Compound	System	Functional	Remark	two-body interaction energy at 1.1 Å separation [eV]	two-body interaction energy at 1.2 Å separation [eV]	two-body interaction energy at 1.3 Å separation [eV]	two-body interaction energy at 1.4 Å separation [eV]	two-body interaction energy at 1.5 Å separation [eV]	two-body interaction energy at 1.6 Å separation [eV]
pair of neutral Te and Re atoms in vacuum	lowest electronic state found, relative to the separate atoms	scalar-relativistic Hartree-Fock	not checked against measurements; lacks spin-orbit coupling, which matters here	206.6	137.6	93.08	63.14	42.59	28.17